Computed values

We ran r2SCAN on a (001)-oriented surface of FeMn2Ge3 in Cmmm, orthorhombic and found that its surface formation energy is 1.41 J/m².
When CuBSeS in I2_12_12_1, orthorhombic is calculated with MPB, on r2SCAN with the gap of HSE06, the minimum waveguide pitch (two guides, λ = 1550 nm) is 1354 nm.
We ran r2SCAN on BaNi2P3 in Cmcm and found that its mass per unit volume is 4.96 g/cc, its energy relative to competing phases is -14 meV/atom, its atomization energy per atom is 4.41 eV atom⁻¹ and its DOS at the Fermi level is 0.30 per eV per atom.
When In2Ag2Te3S in C2, monoclinic (temperature: 600, bands: hse06, carriers: electrons, doping: 19) is calculated with AMSET without the carriers' screening of phonons (r2SCAN's bands fitted to HSE06's, with spin-orbit coupling), the electron mobility at 600 K (AMSET) is 300 cm2/V·s, the AMSET electron mobility along the second-best axis at 600 K is 287 cm2/V·s, the relative contribution of polar optical phonons to electron scattering in the pure crystal at 600 K is 94 %, the polar optical phonon scattering rate of electrons in the pure crystal at 600 K is 42.9 per ps, the AMSET carrier mobility at an n-type doping level of 10¹⁹ cm⁻³ and T = 600 K is 193 cm2/V·s and the electrical conductivity σ calculated with AMSET for 10¹⁹ cm⁻³ electron doping at 600 K is 309 S/cm.